DFT results

Compound	Case	Theory	Remark	VBM depth below vacuum [eV]
WSTe	sheet, two layers, turned 180°, S over W	r2SCAN+rVV10	doubtful	3.2
tungsten(IV) telluride	ultrathin sheet, 2L, θ = 180°, Te-over-hollow registry	rev-vdW-DF2	-	4.9